Task: estimate the r2SCAN+U result for Ba3FeO4 [R-3c].
Answer: average volume per atom 18.8 A^3/atom

Q: What does r2SCAN meta-GGA give for the 119Sn Mössbauer spectrum of CsPuSnI6 [P312]?
A: The δ(Sn) relative to CaSnO3 or SnO2 is 4.04 mm/s, the quadrupole splitting ΔEQ of Sn is 0.07 mm/s, the electric field gradient (EFG) Vzz at tin nuclei is -0.86 ×10²¹ V/m² and the electric field gradient asymmetry η at the tin nucleus is 0.35.

Q: What does r2SCAN meta-GGA give for CoNiAs [Pnma]?
A: The Re(ε) at 633 nm is 3.8 and the ε2 at 633 nm is 25.

Task: estimate the r2SCAN+rVV10 result for Ca5GeBi2 [Pnma].
Answer: Bi 6p PDOS per atom integrated over occupied states 4.9 and bismuth 6p band centre (filled states only, valence band top at zero) -1.69 eV

Q: What does r2SCAN meta-GGA give for ZnBeSe2 [Pmn21]?
A: The me* is 0.37 m0.

Q: What does r2SCAN meta-GGA give for Sc3RuAu2 [P4/mmm]?
A: The absorption cross section per unit volume of a small sphere in water from 400 to 700 nm is 21 μm²/μm³ and the absorption cross section per unit volume of a small sphere in water from 700 to 1350 nm is 7.4 μm²/μm³.

Q: What does r2SCAN+U give for Zn2TaMoO6 [P21/m]?
A: The Mo spin moment magnitude (with SOC) is 1.73 μB.

Q: What does r2SCAN+U+rVV10 give for NaCuCl3 [P-1]?
A: The net magnetic moment μ is 0.00 μB/atom.

Task: estimate the r2SCAN meta-GGA result for Ag2GeS3 [Cmc21].
Answer: B0 56 GPa

Q: What does r2SCAN meta-GGA give for ZrGeSi [Cmcm]?
A: The bare conduction-electron plasma energy Ep is 3.34 eV, the unscreened plasma energy (minimum over polarisation directions) is 2.07 eV, the lowest plasmon energy ħω_pl is 18.09 eV, the percentage of solar radiation absorbed by an opaque slab is 42 %, the VLT (10 nm film) is 16 % and the spectral extent of optical hyperbolicity is 0.00 eV.

Task: estimate the r2SCAN meta-GGA result for Ca5In2 [R-3m].
Answer: Re(ε) at 633 nm -4.2 and ε2 at 633 nm 15

Task: estimate the r2SCAN meta-GGA result for CaCuCrS3 [P21/m].
Answer: Pugh's ratio B/G 1.84, longitudinal wave speed cL 5.61 km s⁻¹, transverse elastic wave velocity vt 3.15 km s⁻¹, average speed of sound 3.51 km s⁻¹, T_Debye 399 K and amorphous limit of the lattice thermal conductivity 0.97 W/m·K

Task: estimate the r2SCAN+rVV10 result for Rb3BiU3Se8 [R-3m].
Answer: Rb 4p PDOS per atom integrated over occupied states 6.0, normalized first moment of the occupied Rb 4p projected density of states about EF -12.18 eV, Bi 6s PDOS per atom integrated over occupied states 2.0, normalized first moment of the occupied Bi 6s projected density of states about EF -11.30 eV, Bi 6p PDOS per atom integrated over occupied states 2.2 and U 6d PDOS per atom integrated over occupied states 2.1

Task: estimate the r2SCAN meta-GGA result for VGaAl [I4/mmm].
Answer: bare conduction-electron plasma energy Ep 4.27 eV, unscreened plasma energy (minimum over polarisation directions) 2.06 eV, lowest plasmon energy ħω_pl 17.35 eV, percentage of solar radiation absorbed by an opaque slab 46 %, VLT (10 nm film) 24 % and spectral extent of optical hyperbolicity 0.00 eV

Q: What does r2SCAN meta-GGA give for CdGeO3 [C2/c]?
A: The stiffness matrix element C11 is 169 GPa, the stiffness matrix element C12 is 86.2 GPa, the stiffness matrix element C13 is 81.6 GPa, the stiffness matrix element C22 is 134 GPa, the stiffness matrix element C23 is 92.0 GPa and the stiffness matrix element C33 is 207 GPa.

Q: What does r2SCAN meta-GGA give for La2YRhAl3Si2 [Amm2]?
A: The average imaginary part of the interband relative permittivity (800–2500 nm) is 19.